Simulation summary

Task: estimate the r²SCAN+rVV10 result for one N2 molecule in B/P co-doped amorphous silica (3 B and 2 P per 14 Si, Si<sub>28</sub>B<sub>6</sub>P<sub>4</sub>O<sub>75</sub> supercell) (at one cell's bottleneck, in a ring of 5 Si, 3 B, 2 P and 10 O atoms, centred 1.99 Å from the nearest atom of the undisturbed glass, closest contact N to B 2.56 Å) (remark: not checked against measurements; the glass is a bond-switching model).
Answer: barrier to permeation (highest point of the easiest path through the glass, relative to the free gas) 0.92 eV, barrier to diffusion (highest point of the easiest path through the glass, relative to the lowest site) 1.20 eV and zero-point correction to the barrier to permeation 0.05 eV

Task: estimate the r²SCAN+rVV10 result for an unsupported (110) slab of rutile TiO<sub>2</sub> (space group P42/mnm) containing 4 cation layers (1 O per face swapped for 2 Cl each, both faces, 2×1 cell of area 38 Å²) (remark: not checked against measurements; these methods wrongly put other TiO2 phases below rutile).
Answer: energy relative to the bulk rutile (P42/mnm) phase and free HCl and H2O at 0 K 136.7 meV per cation

Task: estimate the LAK with a full core hole on r²SCAN geometries result for an O atom (neighbours Ga at 1.88 Å (which has 4 O), Ga at 1.90 Å (5 O), Ga at 1.91 Å (4 O); 2.16 Å from the defect) at an O vacancy (charge +2; the missing O was bonded to 2 Ga and 1 Zn; nearest metals Ga at 2.1 Å, Ga at 2.5 Å, Zn at 2.6 Å, Ga at 2.9 Å and Ga at 3.3 Å) in amorphous Ga-Zn oxide (Ga:Zn = 5:1) (1 eV broadening, energy scale calibrated to ZnO's measured peak) (remark: not checked against measurements; a learned potential made the glass; includes a lasting rearrangement of the glass).
Answer: peak cross-section of the O K-edge absorption (1st of 2 peaks) 1.42 Mb and peak cross-section of the O K-edge absorption (2nd of 2 peaks) 0.95 Mb

Task: estimate the transition-state theory with Eckart tunneling on PW6B95-D3(BJ)//ωB97X-D3(BJ) result for the gas-phase protolysis Pt(MeCp)(CH3)3 + CH3C(O)OH → Pt(CH3C(O)O)(MeCp)(CH3)2 + CH4 (remark: the same calculation in ωB97M-V missed its lab check on rates).
Answer: log10 of the rate constant in cm³ molecule⁻¹ s⁻¹ (100 °C, high-pressure limit) -32.7, log10 of the rate constant in cm³ molecule⁻¹ s⁻¹ (200 °C, high-pressure limit) -29.2, log10 of the rate constant in cm³ molecule⁻¹ s⁻¹ (300 °C, high-pressure limit) -26.8 and log10 of the rate constant in cm³ molecule⁻¹ s⁻¹ (400 °C, high-pressure limit) -25.1

Q: What does DFT-PBEsol give for tetragonal (P42/nmc) ZrO2 with Mg on 6.25% of the cation sites and Mo on 6.25% of the cation sites (stress-free, one quasi-random Zr28Mg2Mo2O64 cell) (remark: not checked against measurements)?
A: The shortest edge of the pseudocubic cell is 5.066 Å, the middle edge of the pseudocubic cell is 5.089 Å and the longest edge of the pseudocubic cell is 5.181 Å.

Q: What does r²SCAN ΔSCF on HSE06 geometries give for a Hf atom (bonded to 6 O at 1.95 to 2.34 Å; 2.5 Å from the defect's centre; 0.6 Å into the amorphous HfO2 from the SiO2/HfO2 interface nearest the channel's upper face) at an O vacancy (charge +2; 1.6 Å into the amorphous HfO2 from the SiO2/HfO2 interface nearest the channel's upper face) in a stack of HfO<sub>2</sub>-on-SiO<sub>2</sub> dielectric stack on the (001) surface of silicon (remark: atoms' shifts narrowly missed their lab check; one small model of the interface; includes a wider rearrangement of the stack; atoms move off their sites; the defect has rebonded away from its first site; a final state kept from drawing electrons into an empty level; the frozen core made Hf's shifts 21% too large in test molecules)?
A: The core-level Hf 4f binding-energy shift (relative to the mean line inside the amorphous HfO2 without the defect) is 0.10 eV.

Task: estimate the RPBE//r²SCAN+rVV10 result for the reaction Hf(DME)* + 4 F* → Hf vacancy + HfF4(DME)(g) (DME = 1,2-dimethoxyethane) at a top Hf atom (originally bonded to 6 F) on (100) surface of HfF<sub>4</sub> (surface unit cell of 1.52 nm²) (remark: not checked against measurements).
Answer: desorption energy of the etch product -0.16 eV

Q: What does r²SCAN+rVV10 on rescaled rev-vdW-DF2 geometries give for outward migration of hydrogen at the Ru(10-15) stepped surface (weakest-bound H_ads of 10 per cell (9.9 atoms nm⁻²), starting 2.15–4.3 Å below the surface and ending in the first 2.15 Å below it, both at minimum-energy sites, coadsorbates staying on the surface) (remark: not checked against measurements)?
A: The overall barrier (without zero-point energy) is 0.73 eV.